Simulation summary

Calculations on a neutral platinum self-interstitial in Pt2La2Ca in P4/mbm (30 atoms per supercell) with r2SCAN meta-GGA yield a largest shift of a host atom of 0.531 Å.

Calculations on a neutral vacant gallium site in B2 GaRh (32 atoms per supercell) with OFR2 yield a density of states within about 0.4 eV of the Fermi level of 0.253 states/eV per atom.